{"formula": "Y₂Au₂Pb", "sg": "P4₂/mnm", "xc": "PET-OMat-S (machine-learned potential)", "Voigt–Reuss–Hill shear modulus [GPa]": 26.11, "VRH-averaged elastic modulus E [GPa]": 69.56, "C11 [GPa]": 99.31, "C12 [GPa]": 60.66, "C13 [GPa]": 53.34, "C33 [GPa]": 89.96}
{"formula": "Ti2Ga5", "sg": "P4/mbm", "xc": "PET-OMat-S (machine-learned potential)", "Voigt–Reuss–Hill shear modulus [GPa]": 50.53, "VRH-averaged elastic modulus E [GPa]": 126.6, "C11 [GPa]": 150.3, "C12 [GPa]": 24.48, "C13 [GPa]": 72.22, "C33 [GPa]": 135.0}
{"formula": "Sc2Zr6SO", "sg": "Fm-3m", "xc": "MACE-MPA-0 (machine-learned potential)", "Voigt–Reuss–Hill shear modulus [GPa]": 45.99, "VRH-averaged elastic modulus E [GPa]": 120.7, "ω_max(Γ) of the simulation cell [cm^-1]": 457.2, "E_mix (ref. ScZr₃O and ScZr₃S, both Pm-3m) [meV per atom]": -13.00, "Poisson's ratio (Voigt–Reuss–Hill average)": 0.312, "v_L (polycrystal) [km/s]": 5.571}
{"formula": "CsRbPdH₄", "sg": "I-4m2", "xc": "r2SCAN meta-GGA", "Voigt–Reuss–Hill shear modulus [GPa]": 5.38, "VRH-averaged elastic modulus E [GPa]": 14.20, "E_mix (ref. Rb₂PdH₄ and Cs₂PdH₄, both I4/mmm) [meV per atom]": 7.357, "Poisson's ratio (Voigt–Reuss–Hill average)": 0.320, "v_L (polycrystal) [km/s]": 2.458, "transverse wave speed c_T in a polycrystalline solid [km/s]": 1.265}
{"formula": "KInF3", "sg": "R-3", "xc": "r2SCAN meta-GGA", "Voigt–Reuss–Hill shear modulus [GPa]": 8.32, "VRH-averaged elastic modulus E [GPa]": 23.13, "C11 [GPa]": 63.44, "C12 [GPa]": 40.90, "C13 [GPa]": 22.24, "C33 [GPa]": 37.79}
{"formula": "Nb4GeC2Sb", "sg": "P-6m2", "xc": "PET-OMAD-S (machine-learned potential)", "Voigt–Reuss–Hill shear modulus [GPa]": 84.96, "VRH-averaged elastic modulus E [GPa]": 219.5, "C11 [GPa]": 265.6, "C12 [GPa]": 118.0, "C13 [GPa]": 137.9, "C33 [GPa]": 263.7}
{"formula": "Fe2CoNi", "sg": "R3m", "xc": "EAM (force field)", "remark": "doubtful: the cell is unstable against strain in DFT", "Voigt–Reuss–Hill shear modulus [GPa]": 45.08, "VRH-averaged elastic modulus E [GPa]": 122.1, "C11 [GPa]": 249.9, "C12 [GPa]": 103.0, "C13 [GPa]": 69.85, "C33 [GPa]": 270.1}
{"formula": "Mg₃Se₂S", "sg": "Cm", "xc": "DFT (PBEsol)", "Voigt–Reuss–Hill shear modulus [GPa]": 15.99, "VRH-averaged elastic modulus E [GPa]": 43.44, "Poisson's ratio (Voigt–Reuss–Hill average)": 0.358, "v_L (polycrystal) [km/s]": 4.975, "transverse wave speed c_T in a polycrystalline solid [km/s]": 2.339, "Debye temperature (elastic) [K]": 268.4}
{"formula": "rock-salt MgSe", "sg": "Fm-3m", "xc": "PET-OMat-S (machine-learned potential)", "Voigt–Reuss–Hill shear modulus [GPa]": 41.99, "VRH-averaged elastic modulus E [GPa]": 103.0, "Poisson's ratio (Voigt–Reuss–Hill average)": 0.227, "v_L (polycrystal) [km/s]": 5.381, "transverse wave speed c_T in a polycrystalline solid [km/s]": 3.198, "Debye temperature (elastic) [K]": 382.8}
{"formula": "Zn₂TeSe", "sg": "P4mm", "xc": "r2SCAN+rVV10", "Voigt–Reuss–Hill shear modulus [GPa]": 16.68, "VRH-averaged elastic modulus E [GPa]": 40.83, "E_mix (ref. ZnTe and ZnSe, both P4/nmm) [meV per atom]": 12.76, "Poisson's ratio (Voigt–Reuss–Hill average)": 0.224}
{"formula": "YNi₆Ge₆", "sg": "P6/mmm", "xc": "PET-OMat-S (machine-learned potential)", "Voigt–Reuss–Hill shear modulus [GPa]": 51.72, "VRH-averaged elastic modulus E [GPa]": 137.0, "C11 [GPa]": 188.3, "C12 [GPa]": 97.57, "C13 [GPa]": 79.97, "C33 [GPa]": 296.1}
{"formula": "Ir₄Co", "sg": "I4/m", "xc": "SevenNet-l3i5 (machine-learned potential)", "Voigt–Reuss–Hill shear modulus [GPa]": 114.2, "VRH-averaged elastic modulus E [GPa]": 305.5, "C11 [GPa]": 441.5, "C12 [GPa]": 239.3, "C13 [GPa]": 268.8, "C33 [GPa]": 384.4}
{"formula": "CsY2Br7", "sg": "Cmmm", "xc": "PET-OMat-S (machine-learned potential)", "Voigt–Reuss–Hill shear modulus [GPa]": 12.10, "VRH-averaged elastic modulus E [GPa]": 31.23, "Poisson's ratio (Voigt–Reuss–Hill average)": 0.291, "v_L (polycrystal) [km/s]": 3.248, "transverse wave speed c_T in a polycrystalline solid [km/s]": 1.764, "Debye temperature (elastic) [K]": 175.6}
{"formula": "Zr₂Co₃Al", "sg": "P6₃/mmc", "xc": "PET-OMat-S (machine-learned potential)", "Voigt–Reuss–Hill shear modulus [GPa]": 70.97, "VRH-averaged elastic modulus E [GPa]": 185.6, "C11 [GPa]": 293.8, "C12 [GPa]": 76.73, "C13 [GPa]": 102.6, "C33 [GPa]": 293.4}
{"formula": "Cs₃Rb₂CuBi₂", "sg": "R-3m", "xc": "r2SCAN meta-GGA", "Voigt–Reuss–Hill shear modulus [GPa]": 6.20, "VRH-averaged elastic modulus E [GPa]": 16.16, "C11 [GPa]": 26.41, "C12 [GPa]": 10.07, "C13 [GPa]": 3.69, "C33 [GPa]": 35.38}
{"formula": "Sc4ZrRh", "sg": "C2/m", "xc": "PET-OMat-S (machine-learned potential)", "Voigt–Reuss–Hill shear modulus [GPa]": 33.86, "VRH-averaged elastic modulus E [GPa]": 87.41, "Poisson's ratio (Voigt–Reuss–Hill average)": 0.291, "v_L (polycrystal) [km/s]": 4.905, "transverse wave speed c_T in a polycrystalline solid [km/s]": 2.664, "Debye temperature (elastic) [K]": 317.3}
{"formula": "AgGaSe₂O₈", "sg": "C2/m", "xc": "SevenNet-l3i5 (machine-learned potential)", "Voigt–Reuss–Hill shear modulus [GPa]": 18.80, "VRH-averaged elastic modulus E [GPa]": 47.64, "Poisson's ratio (Voigt–Reuss–Hill average)": 0.267, "v_L (polycrystal) [km/s]": 3.687, "transverse wave speed c_T in a polycrystalline solid [km/s]": 2.079, "Debye temperature (elastic) [K]": 280.8}
{"formula": "TaMn₂Si", "sg": "Fm-3m", "xc": "SevenNet-0 (machine-learned potential)", "Voigt–Reuss–Hill shear modulus [GPa]": 45.35, "VRH-averaged elastic modulus E [GPa]": 127.5, "C11 [GPa]": 271.6, "C12 [GPa]": 204.3, "C44 [GPa]": 55.37, "Poisson's ratio (Voigt–Reuss–Hill average)": 0.406}
{"formula": "AlInSi2S6", "sg": "P312", "xc": "HSE06+D3", "Voigt–Reuss–Hill shear modulus [GPa]": 17.19, "VRH-averaged elastic modulus E [GPa]": 43.62, "E_mix (ref. InSiS₃ and AlSiS₃, both P-31m) [meV per atom]": 7.912, "Poisson's ratio (Voigt–Reuss–Hill average)": 0.268}
{"formula": "Zr₃Co₃ZnHg₂", "sg": "Amm2", "xc": "MACE-MPA-0 (machine-learned potential)", "Voigt–Reuss–Hill shear modulus [GPa]": 43.21, "VRH-averaged elastic modulus E [GPa]": 116.5, "ω_max(Γ) of the simulation cell [cm^-1]": 227.5, "E_mix (ref. ZrCoZn and ZrCoHg, both P-62m) [meV per atom]": -16.54, "Poisson's ratio (Voigt–Reuss–Hill average)": 0.348, "v_L (polycrystal) [km/s]": 4.318}
{"formula": "Cu₂Ga₂Se₃Te", "sg": "C2", "xc": "DFT (PBEsol)", "Voigt–Reuss–Hill shear modulus [GPa]": 29.45, "VRH-averaged elastic modulus E [GPa]": 76.99, "Poisson's ratio (Voigt–Reuss–Hill average)": 0.307}
{"formula": "chalcopyrite ZnSiP2", "sg": "I-42d", "xc": "r2SCAN meta-GGA", "Voigt–Reuss–Hill shear modulus [GPa]": 59.92, "VRH-averaged elastic modulus E [GPa]": 148.2, "C11 [GPa]": 149.4, "C12 [GPa]": 62.31, "C13 [GPa]": 67.90, "C33 [GPa]": 148.1}
{"formula": "BaCa₃Ge₂", "sg": "Pmc2₁", "xc": "SevenNet-l3i5 (machine-learned potential)", "Voigt–Reuss–Hill shear modulus [GPa]": 14.16, "VRH-averaged elastic modulus E [GPa]": 37.08, "Poisson's ratio (Voigt–Reuss–Hill average)": 0.309, "v_L (polycrystal) [km/s]": 3.794, "transverse wave speed c_T in a polycrystalline solid [km/s]": 1.994, "Debye temperature (elastic) [K]": 210.6}
{"formula": "CoAg₂Ni₆Cu₆", "sg": "Fmm2", "xc": "MACE-MPA-0 (machine-learned potential)", "Voigt–Reuss–Hill shear modulus [GPa]": 57.47, "VRH-averaged elastic modulus E [GPa]": 152.5, "ω_max(Γ) of the simulation cell [cm^-1]": 244.1, "E_mix (ref. CoNi₂Cu₂ and AgNi₂Cu₂, both I4mm) [meV per atom]": 38.47, "Poisson's ratio (Voigt–Reuss–Hill average)": 0.327, "v_L (polycrystal) [km/s]": 4.970}